Calculated properties

Crystal, Symmetry, Case, Functional, Remark, Calculated bandgap [eV], experiment
Rb2KCu3AsP, R3m, -, DFT (LDA), -, 1.30, -
Ba2CPNIBr, Pm, 2 + 2 superlattice, hybrid DFT (HSE06), -, 3.67, -
Y2RuZnB, P4/mmm, -, HISS, -, 0.00, -
CuHg2BS4, "I-4, no. 82", -, hybrid DFT (HSE06), -, 1.26, -
2H-SiC, P63mc, -, hybrid DFT (HSE06), -, 3.18, band gap = 3.2 eV (2H)
V2Cr2GaSnC2, "P-3m1, no. 164", "superlattice, 2/2 stacking", MS-B86bl, -, 0.00, -
Mg2Sn2SbPAs2, "P1, no. 1", "superlattice, 1/1 stacking", SCAN, -, 0.82, -
RhSiS, "P21/c, no. 14", -, vdW-DF-C09, -, 0.00, -
YLuTa2S8, "P2/m, no. 10", "superlattice, 2/2 stacking", BEEF-vdW, -, 0.39, -
BaSrAu2Si2, "P-6m2, no. 187", "superlattice, 1/1 stacking", hybrid DFT (HSE06), -, 0.00, -
WSTe, -, "two-dimensional crystal, bilayer, parallel stacking, S over Te", DFT (LDA), doubtful: the gap is so narrow that the bands may be crossed or inverted, 0.07, -
ZrSnGe2O8, "Cmmm, no. 65", "superlattice, 1/1 stacking", mBJ, -, 3.68, -